Calculated properties

[transition-state theory on rev-vdW-DF2//r2SCAN+rVV10] Ge(100) (2×1) surface with two H per dimer, one on each dimer atom, reaction Ge-H* + SiH3(NiPr2) → Ge-NiPr2* + SiH4 (ligand's swap with surface hydrogen), periodic surface cell, 1.28 nm² (remark: not checked against measurements): base-10 logarithm of the rate constant (s⁻¹) at 100 °C, with the adsorbed state as the initial state = -9.8, base-10 logarithm of the rate constant (s⁻¹) at 200 °C, with the adsorbed state as the initial state = -5.2, base-10 logarithm of the rate constant (s⁻¹) at 300 °C, with the adsorbed state as the initial state = -2.2, base-10 logarithm of the rate constant (s⁻¹) at 400 °C, with the adsorbed state as the initial state = -0.1
[transition-state theory on r2SCAN+rVV10] amorphous SiO2 with 4.1 OH per nm², reaction O-H* + O-P(NMe2)2* → (O)2P(NMe2)* + HNMe2 (later ligand exchange; following O-H* + P(NMe2)3 → O-P(NMe2)2* + HNMe2; the grafted P is bonded to one O of the surface), 1.45 nm² cell (remark: this method missed its lab check on barriers; a lower path may exist; one patch of a glass that a learned potential made): log_10 of the elementary rate constant k in s⁻¹ for passage over the barrier at T = 100 °C = -2.6, log_10 of the elementary rate constant k in s⁻¹ for passage over the barrier at T = 200 °C = 0.9, log_10 of the elementary rate constant k in s⁻¹ for passage over the barrier at T = 300 °C = 3.2, log_10 of the elementary rate constant k in s⁻¹ for passage over the barrier at T = 400 °C = 4.8